First-principles data

According to PBEsol, InGa5Sb3As3 (space group P3m1) has a Hill shear modulus of 31.71 GPa, an E_VRH of 80.10 GPa, a C11 of 101.9 GPa, a C12 of 38.37 GPa, a C13 of 25.59 GPa and a C33 of 124.5 GPa.
At the PET-OMAD-S (machine-learned potential) level, Y2PdRh (space group P4/mmm) shows a B_0 of 100 GPa.
According to PET-OMat-S (machine-learned potential), Ba2Eu2InGa3Al4 (space group I4mm) has a lowest zone-center optical phonon frequency (negative if imaginary) of 52.50 cm^-1.
According to PET-OMAD-S (machine-learned potential), SnN2 (space group Pa-3) has a formation energy per atom of 0.22 eV/atom.
At the vdW-DF-cx level, the Li-Rh-In compound LiRh2In (space group Fm-3m) shows an average volume per atom of 14.9 Å³/atom.
According to r²SCAN, Mg2CdZnSeS3 (space group Cm) has a ρ of 3.578 g/cm3, a mean nearest-neighbour (NN) spacing of 2.411 angstrom, an a-axis length of 8.122 angstrom, a cell parameter along the b axis of 8.111 angstrom, a unit cell dimension c of 6.943 angstrom and an interaxial angle β in the conventional cell of 125.4 °.
According to PBEsol, the La-Y-Ga-Al compound LaYGa2Al2 (space group P-3m1) has an in-plane ρλ product of 14.76 10⁻¹⁶ Ω m², an out-of-plane (c-axis) ρλ product of 26.38 10⁻¹⁶ Ω m², a ν_VRH of 0.212, an aggregate compressional wave velocity V_P of 5.120 km s⁻¹, an aggregate shear-wave velocity V_S of 3.095 km s⁻¹ and a Debye temperature from elastic constants of 362.4 K.
According to HSE06, CuPO2 (space group I-42d) (remark: doubtful: it relaxed to a cell whose proportions differ from the given one's by over 8%) has an average volume per atom of 12.1 Å³/atom.
At the r²SCAN level, Cs2MoF5 (cesium molybdenum fluoride) (space group P4/mmm) (+1.5% (001) biaxial strain) (remark: not the ground state) shows a total magnetic moment per atom of 0.38 μB per atom.
According to PBEsol, CaCu2InS4 (calcium copper indium sulfide) (space group I-42m) has a formation energy per atom of -0.77 eV/atom.
According to PBEsol, CdBe7S5Se3 (space group P3m1) has a lowest zone-center optical phonon frequency (negative if imaginary) of 38.07 cm^-1.
According to AM05, ScAl2F9 (scandium aluminum fluoride) (space group P-3m1) has an average electronic part of the relative permittivity of 2.031, a static refractive index n(0) averaged over directions of 1.425 and a birefringence (n_e − n_o) of 0.006.
According to rev-vdW-DF2, In2SnTeO8 (space group Cmmm) (at 6 GPa) has a calculated smallest direct gap of 0.676 eV.
According to MACE-MPA-0 (machine-learned potential), Zn3Cd2SSe4 (space group R3m) has an average volume per atom of 25.5 Å³/atom.
According to PET-OMat-S (machine-learned potential), the Nb-V-Fe compound NbVFe (space group Imma) (+2.4% (010) biaxial strain) has a lowest zone-center optical phonon frequency (negative if imaginary) of 100.9 cm^-1.
According to HSE06, blue gold (In2Au) (+1% biaxial strain in (110), no Poisson relaxation) (remark: without LO-TO splitting) has a highest-frequency Γ mode without LO–TO splitting of 113 cm^-1.
According to HSE06, LaTaNi2Ge2 (space group P-3m1) has an average volume per atom of 17.6 Å³/atom.
At the MACE-MPA-0 (machine-learned potential) level, the Hf-Ni-Ga compound HfNiGa (space group I4mm) (remark: without LO-TO splitting) shows a highest-frequency Γ mode without LO–TO splitting of 189 cm^-1.
At the PET-MAD-S 1.6 (machine-learned potential) level, Li4Mg3ZnAs4 (lithium magnesium zinc arsenide) (space group P-43m) shows a direction-averaged lattice contribution to the thermal conductivity at 300 K of 5.294 W/(m K) and an average κ_L at 300 K (isotopically pure) of 5.437 W/(m K).
At the SOGGA11 level, Na3In3Se2S4 (space group C2/m) shows an enthalpy of mixing ΔH_mix from the P-3m1 end members NaInSe2 and NaInS2 of 4.857 meV per atom.
At the LAK level, MgCd3SeTe3 (space group P3m1) shows an average volume per atom of 35.0 Å³/atom.
According to HSE06, CaCdO2 (calcium cadmium oxide) (space group P3121) has a lowest zone-center optical phonon frequency (negative if imaginary) of 55.82 cm^-1.
According to r²SCAN, RbCsH2Cl4 (space group I422) has a conduction-band effective mass of 0.44 mₑ.
At the r²SCAN level, ZnCrF6 (zinc chromium fluoride) (space group R-3) ([0001] axis strained uniaxially by +2.4%) shows a largest single-site spin moment (m_max) of 1.735 μ_B, a total energy per atom referenced to zero strain of 1.546 meV per atom and a stress along the uniaxial loading direction (positive for tension) of 1.777 GPa.